DFT results

Q: What does harmonic transition-state theory on rev-vdW-DF2 give for the reaction CH3OH* → CH3O* + H* on Ru(0001) precovered with 1.9 (Cp) per nm² (1.59 nm² cell) (remark: this method missed its lab check on clean surfaces' barriers)?
A: The base-10 logarithm of the forward reaction rate constant in s⁻¹ at 200 °C is 9.5, the base-10 logarithm of the forward reaction rate constant in s⁻¹ at 300 °C is 10.0, the base-10 logarithm of the forward reaction rate constant in s⁻¹ at 400 °C is 10.4 and the log10(k_rev/s⁻¹) at 300 °C, per site at unit coverages is 3.6.

Q: What does harmonic transition-state theory on RPBE//rev-vdW-DF2 give for the reaction CCHCHC(C)C* → CCHCHCC* + C* on Ir(211) precovered with 3.7 O per nm² (1.09 nm² cell) (remark: the layer rearranges into a higher form than its reference, and a lower one may exist)?
A: The base-10 logarithm of the forward reaction rate constant in s⁻¹ at 200 °C is -1.0, the base-10 logarithm of the forward reaction rate constant in s⁻¹ at 300 °C is 1.5, the base-10 logarithm of the forward reaction rate constant in s⁻¹ at 400 °C is 3.3 and the log10(k_rev/s⁻¹) at 300 °C, per site at unit coverages is -2.0.

Task: estimate the harmonic transition-state theory on optB88-vdW//rev-vdW-DF2 result for CH3CH2CHC(a) → CH3CHCHC(a) + H(a) on the Rh(100) facet (remark: the same calculation in rev-vdW-DF2 missed its lab check on barriers).
Answer: base-10 logarithm of the forward reaction rate constant in s⁻¹ at 200 °C 8.1, base-10 logarithm of the forward reaction rate constant in s⁻¹ at 300 °C 8.9, base-10 logarithm of the forward reaction rate constant in s⁻¹ at 400 °C 9.5 and log10(k_rev/s⁻¹) at 300 °C, per site at unit coverages 6.8

Task: estimate the harmonic transition-state theory on r2SCAN+rVV10//rev-vdW-DF2 result for the reaction Mo((CH3)3CN)2Cl2* + B* → Mo((CH3)3CN)2Cl* + BCl* on Mo(110) precovered with 24.0 B per nm² (1.75 nm² cell) (remark: the same calculation in rev-vdW-DF2 missed its lab check on clean surfaces' barriers; an adsorbed state may be short-lived; the barrier may be far too high, as the path may not begin at the reactant's lowest pose; the search may have missed a lower arrangement of the layer; may be too fast, as any rise to the separated fragments isn't counted).
Answer: log10 of the forward rate constant in site⁻¹ s⁻¹ at 200 °C and unit coverages -18.2, log10 of the forward rate constant in site⁻¹ s⁻¹ at 300 °C and unit coverages -12.2 and log10 of the forward rate constant in site⁻¹ s⁻¹ at 400 °C and unit coverages -8.0